When an isolated pair of neutral Sb and Cs atoms (lowest electronic state found, classical scattering by the repulsive part of the potential, by centre-of-mass energy) is calculated with scalar-relativistic ωB97M-V (remark: not checked against measurements), the momentum-transfer cross section (at 100 eV) is 6.29 Å², the momentum-transfer cross section (at 300 eV) is 3.90 Å², the momentum-transfer cross section (at 1000 eV) is 2.16 Å² and the momentum-transfer cross section (at 3000 eV) is 1.14 Å².
When an isolated Si⁰–Ni⁰ atom pair (lowest electronic state found, classical scattering by the repulsive part of the potential, by centre-of-mass energy) is calculated with scalar-relativistic LDA (remark: not checked against measurements), the momentum-transfer cross section (at 100 eV) is 2.76 Å², the momentum-transfer cross section (at 300 eV) is 1.72 Å², the momentum-transfer cross section (at 1000 eV) is 0.858 Å² and the momentum-transfer cross section (at 3000 eV) is 0.398 Å².
We ran scalar-relativistic ωB97M-V on an isolated N⁰–Sr⁰ atom pair (lowest electronic state found, classical scattering by the repulsive part of the potential, by centre-of-mass energy) (remark: not checked against measurements) and found that its momentum-transfer cross section (at 100 eV) is 2.58 Å², its momentum-transfer cross section (at 300 eV) is 1.53 Å², its momentum-transfer cross section (at 1000 eV) is 0.715 Å² and its momentum-transfer cross section (at 3000 eV) is 0.313 Å².
When an isolated P⁰–Ba⁰ atom pair (lowest electronic state found, classical scattering by the repulsive part of the potential, by centre-of-mass energy) is calculated with scalar-relativistic PBE0 (remark: not checked against measurements), the momentum-transfer cross section (at 100 eV) is 4.71 Å², the momentum-transfer cross section (at 300 eV) is 2.75 Å², the momentum-transfer cross section (at 1000 eV) is 1.33 Å² and the momentum-transfer cross section (at 3000 eV) is 0.634 Å².
We ran scalar-relativistic ωB97M-V on an isolated pair of neutral Mg and Ge atoms (lowest electronic state found, classical scattering by the repulsive part of the potential, by centre-of-mass energy) (remark: not checked against measurements) and found that its momentum-transfer cross section (at 100 eV) is 3.03 Å², its momentum-transfer cross section (at 300 eV) is 1.76 Å², its momentum-transfer cross section (at 1000 eV) is 0.863 Å² and its momentum-transfer cross section (at 3000 eV) is 0.395 Å².
We ran scalar-relativistic LDA on an isolated As⁰–Nb⁰ atom pair (lowest electronic state found, classical scattering by the repulsive part of the potential, by centre-of-mass energy) (remark: not checked against measurements) and found that its momentum-transfer cross section (at 100 eV) is 4.43 Å², its momentum-transfer cross section (at 300 eV) is 2.76 Å², its momentum-transfer cross section (at 1000 eV) is 1.48 Å² and its momentum-transfer cross section (at 3000 eV) is 0.794 Å².
When an isolated pair of neutral Xe and La atoms (lowest electronic state found, classical scattering by the repulsive part of the potential, by centre-of-mass energy) is calculated with scalar-relativistic PBE0 (remark: not checked against measurements), the momentum-transfer cross section (at 100 eV) is 6.88 Å², the momentum-transfer cross section (at 300 eV) is 4.12 Å², the momentum-transfer cross section (at 1000 eV) is 2.19 Å² and the momentum-transfer cross section (at 3000 eV) is 1.15 Å².
When an isolated pair of neutral Ca and Ga atoms (lowest electronic state found, classical scattering by the repulsive part of the potential, by centre-of-mass energy) is calculated with scalar-relativistic r2SCAN (remark: not checked against measurements), the momentum-transfer cross section (at 100 eV) is 3.68 Å², the momentum-transfer cross section (at 300 eV) is 2.11 Å², the momentum-transfer cross section (at 1000 eV) is 1.06 Å² and the momentum-transfer cross section (at 3000 eV) is 0.532 Å².
When an isolated Sn⁰–Ir⁰ atom pair (lowest electronic state found, classical scattering by the repulsive part of the potential, by centre-of-mass energy) is calculated with scalar-relativistic r2SCAN (remark: not checked against measurements), the momentum-transfer cross section (at 100 eV) is 5.59 Å², the momentum-transfer cross section (at 300 eV) is 3.70 Å², the momentum-transfer cross section (at 1000 eV) is 2.14 Å² and the momentum-transfer cross section (at 3000 eV) is 1.21 Å².
When an isolated pair of neutral Cs and La atoms (lowest electronic state found, classical scattering by the repulsive part of the potential, by centre-of-mass energy) is calculated with scalar-relativistic ωB97M-V (remark: not checked against measurements), the momentum-transfer cross section (at 100 eV) is 6.91 Å², the momentum-transfer cross section (at 300 eV) is 4.14 Å², the momentum-transfer cross section (at 1000 eV) is 2.19 Å² and the momentum-transfer cross section (at 3000 eV) is 1.15 Å².
We ran scalar-relativistic r2SCAN on an isolated In⁰–Sb⁰ atom pair (lowest electronic state found, classical scattering by the repulsive part of the potential, by centre-of-mass energy) (remark: not checked against measurements) and found that its momentum-transfer cross section (at 100 eV) is 5.44 Å², its momentum-transfer cross section (at 300 eV) is 3.59 Å², its momentum-transfer cross section (at 1000 eV) is 2.05 Å² and its momentum-transfer cross section (at 3000 eV) is 1.11 Å².
When an isolated Si⁰–Co⁰ atom pair (lowest electronic state found, classical scattering by the repulsive part of the potential, by centre-of-mass energy) is calculated with scalar-relativistic ωB97M-V (remark: not checked against measurements), the momentum-transfer cross section (at 100 eV) is 2.83 Å², the momentum-transfer cross section (at 300 eV) is 1.73 Å², the momentum-transfer cross section (at 1000 eV) is 0.850 Å² and the momentum-transfer cross section (at 3000 eV) is 0.391 Å².
When an isolated Ga⁰–Lu⁰ atom pair (lowest electronic state found, classical scattering by the repulsive part of the potential, by centre-of-mass energy) is calculated with scalar-relativistic r2SCAN (remark: not checked against measurements), the momentum-transfer cross section (at 100 eV) is 4.45 Å², the momentum-transfer cross section (at 300 eV) is 2.82 Å², the momentum-transfer cross section (at 1000 eV) is 1.61 Å² and the momentum-transfer cross section (at 3000 eV) is 0.906 Å².
We ran scalar-relativistic CCSD(T) on an isolated Sn⁰–Te⁰ atom pair (lowest electronic state found, classical scattering by the repulsive part of the potential, by centre-of-mass energy) (remark: not checked against measurements) and found that its momentum-transfer cross section (at 100 eV) is 5.64 Å² and its momentum-transfer cross section (at 300 eV) is 3.68 Å².
We ran scalar-relativistic MP2 on an isolated Sr⁰–Cs⁰ atom pair (lowest electronic state found, classical scattering by the repulsive part of the potential, by centre-of-mass energy) (remark: not checked against measurements; less sure, as one determinant describes the pair poorly) and found that its momentum-transfer cross section (at 3000 eV) is 1.01 Å².
We ran scalar-relativistic ωB97M-V on an isolated Ar⁰–Cu⁰ atom pair (lowest electronic state found, classical scattering by the repulsive part of the potential, by centre-of-mass energy) (remark: not checked against measurements) and found that its momentum-transfer cross section (at 100 eV) is 3.16 Å², its momentum-transfer cross section (at 300 eV) is 1.86 Å², its momentum-transfer cross section (at 1000 eV) is 0.988 Å² and its momentum-transfer cross section (at 3000 eV) is 0.476 Å².